At the r2SCAN+U level, Sr4FeOsO8 [Cmmm] shows an atomic volume of 13.8 Å3/atom.

According to r2SCAN+rVV10, PdH2I8 [P-1] has an E_f of -0.04 eV/atom.

According to r2SCAN, the 193Ir Mössbauer parameters of Sn5Ir4Ba2 [Cmcm] has an average isomer shift relative to Ir metal of -0.81 mm/s.

According to r2SCAN, Rh6FeB3 [Cm] has a Fe magnetic moment of 3.08 Bohr magnetons.

According to r2SCAN, Pd5Mn3 [Cmmm] has a plasma frequency ω_p of 4.57 eV, a v_F,rms of 6.51 ×10⁵ m/s, a ρλ of 16.1 ×10⁻¹⁶ Ω m², a lowest plasma frequency ω_p of 4.35 eV, a max. plasma freq. of 4.70 eV and a figure of merit ρλ along the optimal transport axis of 15.4 ×10⁻¹⁶ Ω m².

At the r2SCAN level, Ba6Na2Si4O15 [P21/c] shows a barium 5p occupation number per atom of 5.9, a mean energy of the filled barium 5p states measured from the valence band edge of -10.62 eV, a silicon 3p occupation number per atom of 0.9, a mean energy of the filled silicon 3p states measured from the valence band edge of -3.49 eV, an oxygen 2p occupation number per atom of 5.3 and a mean energy of the filled oxygen 2p states measured from the valence band edge of -1.97 eV.

At the r2SCAN level, the 119Sn Mössbauer parameters of SnPtS [Pca21] shows a Sn Mössbauer shift δ (w.r.t. CaSnO3 or SnO2) of 1.86 mm/s, a ΔE_Q(Sn) of -1.69 mm/s, a Sn-site V_zz of 20.3 ×10²¹ V/m² and an asymmetry parameter η of the Sn EFG tensor of 0.03.

According to r2SCAN, Pb2SrRb3F9 [P-3m1] has a mean net atomic charge of Rb from Bader analysis of 0.92 e, a mean net atomic charge of Sr from Bader analysis of 1.70 e, a mean net atomic charge of Pb from Bader analysis of 1.57 e and a mean net atomic charge of F from Bader analysis of -0.84 e.

According to r2SCAN, MgCa2GeN [P4/mmm] has a germanium 4s occupation number per atom of 1.7, a centre of gravity of the occupied Ge 4s states with respect to the Fermi energy of -7.44 eV, a germanium 4p occupation number per atom of 4.0, a centre of gravity of the occupied Ge 4p states with respect to the Fermi energy of -0.95 eV, a nitrogen 2p occupation number per atom of 4.9 and a centre of gravity of the occupied N 2p states with respect to the Fermi energy of -2.02 eV.

According to r2SCAN, Fe7Ti4Ge6 [Im-3m] has a titanium 3d density of states at the Fermi energy per eV per titanium atom of 0.63, an iron 3d density of states at the Fermi energy per eV per iron atom of 0.72, a germanium 4s density of states at the Fermi energy per eV per germanium atom of 0.016 and a germanium 4p density of states at the Fermi energy per eV per germanium atom of 0.14.

At the r2SCAN+U level, TiIn2MnO6 [R3] shows a mean atomic spin moment of manganese including its induced spin density of 5 Bohr magnetons.

According to r2SCAN+rVV10, WBa3N3 [P63/m] has an imaginary part of the interband dielectric function at 0.5 eV of 0.74, an imaginary part of the interband dielectric function at 0.75 eV of 4.4, an imaginary part of the interband dielectric function at 1 eV of 6.1, an imaginary part of the interband dielectric function at 1.25 eV of 4.4, an imaginary part of the interband dielectric function at 1.5 eV of 3.3 and an imaginary part of the interband dielectric function at 2 eV of 2.2.

At the r2SCAN level, Al16Co3Zr4 [P4/mmm] shows a plasma frequency ω_p of 3.22 eV, a v_F,rms of 4.27 ×10⁵ m/s, a ρλ of 22.0 ×10⁻¹⁶ Ω m², a lowest plasma frequency ω_p of 2.40 eV, a max. plasma freq. of 3.56 eV and a figure of merit ρλ along the optimal transport axis of 18.0 ×10⁻¹⁶ Ω m².

At the r2SCAN level, Pt3Se2 [R32] shows an average Bader volume of Pt of 19.2 Å^3 and an average Bader volume of Se of 18.3 Å^3.

At the r2SCAN+rVV10 level, Bi2ZnY6 [P-62m] shows a bulk resistivity times mean free path along the axis where the product is largest of 108 ×10⁻¹⁶ Ω m² and a current spin polarization of 77 %.

At the r2SCAN+U level, PuGaNa2Br6 [R3] shows a Pu magnetic moment of 4.81 Bohr magnetons.

According to r2SCAN, Ir2TiZrSb2 [Pm] has a conduction-band effective mass normal to the (001) plane of 0.56 mₑ, an effective electron mass in the b direction of 0.83 mₑ and a m_e* along a of 0.84 mₑ.

According to r2SCAN, GaCo2Sr [R-3m] has a hyperbolic window width of 0.64 eV and an average interband dielectric loss factor ε″ over the 800–2500 nm band of 14.

According to r2SCAN, PtInSb [P4/nmm] has an absolute value of the nuclear quadrupole coupling constant of antimony of 70.5 MHz and a highest nuclear quadrupole resonance frequency of antimony of 21.1 MHz.

At the r2SCAN level, CsInO2 [I-42d] shows a cesium 5p occupation number per atom of 5.9, a mean energy of the filled cesium 5p states measured from the valence band edge of -7.01 eV, an indium 5s occupation number per atom of 0.6, a mean energy of the filled indium 5s states measured from the valence band edge of -4.06 eV, an indium 5p occupation number per atom of 0.9 and a mean energy of the filled indium 5p states measured from the valence band edge of -2.44 eV.

According to r2SCAN+rVV10, Y6Te2S [C2/m] has a Te-site V_zz of -9.40 ×10²¹ V/m², an asymmetry parameter η of the Te EFG tensor of 0.25, a S-site V_zz of -1.26 ×10²¹ V/m², an asymmetry parameter η of the S EFG tensor of 0.78, an absolute value of the nuclear quadrupole coupling constant of sulfur of 2.11 MHz and a highest nuclear quadrupole resonance frequency of sulfur of 1.16 MHz.

According to r2SCAN+rVV10, C10H10CoI [Cmcm] has a Pugh's ductility index (B/G) of 1.82, a longitudinal acoustic velocity of 2.92 km/s, a transverse sound velocity of 1.64 km/s, an average sound speed v_avg of 1.83 km/s, a Θ_D of 247 K and a minimum lattice thermal conductivity κ_min of 0.71 W/m-K.

At the r2SCAN+SOC level, Na3SiH7 [C2/m] shows a valence-band spin splitting of 0.00 meV, a valence-band spin-splitting coefficient α of 0.00 eV Å, a CB spin splitting of 0.00 meV and a spin-splitting parameter α of the conduction band of 0.00 eV Å.

According to r2SCAN, Ti5ZnN6 [C2/m] has a L* of 57, an a* value of 24, a CIELAB b* of 4 and a CIE 1976 a,b chroma of 24.